DFT results

We ran DFT (r2SCAN) on BaPt<sub>2</sub>In intermetallic [No. 166] and found that its density of states within about 0.2 eV of the Fermi level is 0.393 states/eV per atom, its mean Fermi velocity is 5.856 10⁵ m/s, its Drude plasma energy (mean over directions) is 4.763 eV, its Drude plasma energy (in the basal plane) is 5.639 eV, its resistivity times mean free path, ρλ (mean over directions) is 17.57 10⁻¹⁶ Ω m² and its resistivity times mean free path, ρλ (in the basal plane) is 12.86 10⁻¹⁶ Ω m².
We ran hybrid DFT (HSE06) on CaPtLi<sub>2</sub> intermetallic [No. 123] (in the CaPtAu<sub>2</sub> lattice) and found that its density of states within about 0.2 eV of the Fermi level is 0.298 states/eV per atom.
When WTaRuNi intermetallic [No. 47] is calculated with DFT (r2SCAN), the density of states within about 0.2 eV of the Fermi level is 0.679 states/eV per atom, the mean Fermi velocity is 5.133 10⁵ m/s, the Drude plasma energy (mean over directions) is 6.477 eV and the resistivity times mean free path, ρλ (mean over directions) is 7.224 10⁻¹⁶ Ω m².
We ran DFT (LDA) on ordered Ba<sub>0.5</sub>Sr<sub>0.5</sub> [No. 164] and found that its density of states within about 0.2 eV of the Fermi level is 1.409 states/eV per atom and its mean Fermi velocity is 2.057 10⁵ m/s.